We ran HSE06 on P on O's site in wurtzite BeO in P63mc (neutral, 1 unpaired electron) (remark: its small supercell probably lowers the symmetry; from a small supercell, whose images affect the defect strongly) and found that its dNN(P–Be) is 1.91 Å, its radial force constant of the shortest P–Be pair is 14.9 eV/Å², its interatomic distance r_P–Be (2nd nearest Be) is 1.94 Å, its radial P–Be force constant kr (2nd closest neighbouring Be atom) is 13.1 eV/Å², its separation between phosphorus and its 3rd closest neighbouring beryllium atom is 1.95 Å and its P–Be stretching force constant for the 3rd nearest Be atom is 9.3 eV/Å².